Computed values

Q: What does SCAN+rVV10 give for In₃P₂As (P-4m2) (P-4m2 order with 22% unlike pairs) (remark: doubtful: it includes the strain energy of another functional's geometry)?
A: The total energy with respect to the P-4m2 configuration with 44% unlike-atom pairs is -0.593 meV per atom.